Simulation summary

We ran DFT (r2SCAN) on FeB-type TiSi (under biaxial strain of +0.75% in the (001) plane) and found that its longest distance from Si to its first shell of neighbours is 2.761 Å and its strain normal to the (001) plane is -0.369 %.